DFT results

Q: What does r2SCAN on r2SCAN+rVV10 geometries give for a freestanding Hf0.5Zr0.5O2 membrane with (001) faces and 6 cation layers, derived from the polar oIII polymorph (Pca2_1) (polar c axis, alternating Hf and Zr planes, relaxed in-plane lattice parameters, as-cut areas used, clean surfaces labeled by the as-cut polarization) (remark: not checked against measurements)?
A: The relative energy of the parent bulk polymorph, referenced to bulk monoclinic P21/c is 55.3 meV per cation.

Q: What does r2SCAN+rVV10 give for a free-standing (100) slab of tetragonal (P42/nmc) ZrO2 with 8 cation layers (indexed with a = 3.6 Å, b = 3.6 Å, c = 5.2 Å, (1×2) surface cell, unpassivated) (remark: not checked against measurements)?
A: The relative energy of the parent bulk polymorph, referenced to bulk monoclinic P21/c is 60.9 meV per cation.